Computed values

We ran DFT (r2SCAN) on Ba substituting for Rb in RbK4CuO2Se (P4/mmm, #123) (on 1 of 4 sublattice sites) and found that its ΔE_sub is -0.64 eV.
We ran DFT (PBEsol) on Zr substituting for Sr (site 3 of 3) in Sr3CaRu2O9 (P21/c, #14) (on 1 of 12 sublattice sites) (remark: not the ground state; doubtful: the cell isn't fully relaxed) and found that its ΔE_sub is -2.06 eV.
When Ca substituting for Mg (4-fold site) in Mg6YAg4 (P-6m2, #187) (on 1 of 18 sublattice sites) is calculated with DFT (r2SCAN), the ΔE_sub is 0.23 eV.
We ran PET-MAD-S 1.6 (machine-learned potential) on Cl substituting for C (6-fold site) in rhombohedral Al4C3 (on 1 of 21 sublattice sites) and found that its ΔE_sub is 2.04 eV.